According to r2SCAN, a Ga atom (bonded to 4 O; 2.04 Å from the defect) at an O vacancy (charge +2; the missing O was bonded to 2 In and 1 Ga; nearest metals Ga at 2.0 Å, In at 2.4 Å, Zn at 2.8 Å, Ga at 2.8 Å and In at 2.8 Å) in low-density non-crystalline InGaZnO4 (mass density 4.75 g/cm³) (remark: such values missed their lab check; a learned potential made the glass; includes a lasting rearrangement of the glass) has a C_Q(⁷¹Ga) of -10.1 MHz and a η (EFG) of 0.83.
At the r2SCAN with semicore states level, a Ga atom (bonded to 4 O at 1.82 to 1.93 Å) in amorphous In-Ga-Zn oxide (In:Ga:Zn = 1:4:1) (defect-free, quenched sample 1) (remark: such values missed their lab check; a learned potential made the glass) shows a C_Q(⁷¹Ga) of 11.2 MHz.
According to r2SCAN, a Ga atom (bonded to 5 O at 1.88 to 2.06 Å) in amorphous In-Ga-O with In:Ga = 1:5 (pristine, quenched model 1) (remark: such values missed their lab check; a learned potential made the glass) has a C_Q(⁷¹Ga) of -15.6 MHz and a η (EFG) of 0.73.
According to r2SCAN with semicore states, a Ga atom (bonded to 4 O at 1.77 to 1.90 Å) in amorphous indium gallium zinc oxide with an atomic ratio of In:Ga:Zn = 1:3:6 (pristine, quenched model 4) (remark: such values missed their lab check; a learned potential made the glass) has a C_Q(⁷¹Ga) of -16.8 MHz.
According to LAK on r2SCAN geometries, a Ga atom (bonded to 4 O; 3.58 Å from the defect) at an O vacancy holding one H (charge +1; as H on metal; the missing O was bonded to 1 In and 2 Ga; nearest metals Ga at 1.7 Å, In at 2.2 Å, Ga at 2.8 Å, In at 3.4 Å and Ga at 3.6 Å) in amorphous In-Ga-O with In:Ga = 1:1 (remark: such values missed their lab check; a learned potential made the glass; includes a lasting rearrangement of the glass) has a C_Q(⁷¹Ga) of -13.9 MHz.
At the LAK on r2SCAN geometries level, a Ga atom (bonded to 5 O; to 4 O without the defect; 3.37 Å from the defect) at an O vacancy (charge +2; the missing O was bonded to 3 Ga; nearest metals Ga at 2.1 Å, Ga at 2.1 Å, Ga at 2.3 Å, Ga at 2.7 Å and Ga at 3.1 Å) in amorphous Ga2O3 (remark: such values missed their lab check; a learned potential made the glass) shows a C_Q(⁷¹Ga) of 21.7 MHz.
At the r2SCAN level, a Ga atom (bonded to 4 O; 3.82 Å from the defect) at an O vacancy (charge 0; the missing O was bonded to 1 In and 3 Zn; nearest metals In at 1.7 Å, Zn at 2.0 Å, Zn at 2.3 Å, Zn at 2.5 Å and Zn at 3.4 Å) in amorphous In-Ga-Zn oxide (In:Ga:Zn = 3:1:2) (remark: such values missed their lab check; a learned potential made the glass; it may ionize in a larger cell) shows a C_Q(⁷¹Ga) of 15.4 MHz and a η (EFG) of 0.42.
At the LAK on r2SCAN geometries level, a Ga atom (bonded to 4 O; 3.84 Å from the defect) at an O vacancy holding one H (charge -1; as H on metal; the missing O was bonded to 1 In and 2 Ga; nearest metals In at 1.6 Å, Ga at 1.7 Å, Ga at 2.0 Å, Zn at 3.4 Å and In at 3.8 Å) in amorphous In-Ga-Zn oxide (In:Ga:Zn = 1:2:1) (remark: such values missed their lab check; a learned potential made the glass; metals trap two of the electrons, and in HSE06 such forms are almost never as stable as charge +1) shows a C_Q(⁷¹Ga) of 19.1 MHz.
At the LAK on r2SCAN geometries level, a Ga atom (bonded to 4 O at 1.79 to 1.89 Å) in amorphous indium gallium zinc oxide with an atomic ratio of In:Ga:Zn = 5:1:6 (pristine, quenched model 3) (remark: such values missed their lab check; a learned potential made the glass) shows a C_Q(⁷¹Ga) of 31.1 MHz.
At the HSE06 on r2SCAN geometries level, a Ga atom (bonded to 4 O; 3.25 Å from the defect) at interstitial H (charge +1; as a hydroxyl; nearest metals Ga at 2.4 Å, Zn at 2.5 Å, Zn at 2.6 Å, Zn at 3.1 Å and Ga at 3.2 Å) in amorphous In-Ga-Zn oxide (In:Ga:Zn = 5:1:3) (remark: such values missed their lab check; a learned potential made the glass; includes a lasting rearrangement of the glass) shows a C_Q(⁷¹Ga) of -13.2 MHz.
At the r2SCAN with semicore states level, a Ga atom (bonded to 5 O at 1.89 to 2.03 Å) in amorphous In-Ga-Zn oxide (In:Ga:Zn = 1:3:2) (defect-free, quenched sample 1) (remark: such values missed their lab check; a learned potential made the glass; the sign means little, as η is near 1) shows a C_Q(⁷¹Ga) of 15.6 MHz.
According to LAK on r2SCAN geometries, a Ga atom (bonded to 5 O at 1.89 to 2.01 Å) in amorphous In-Ga oxide (In:Ga = 1:2) (defect-free, quenched sample 2) (remark: such values missed their lab check; a learned potential made the glass; the sign means little, as η is near 1) has a C_Q(⁷¹Ga) of -14.3 MHz.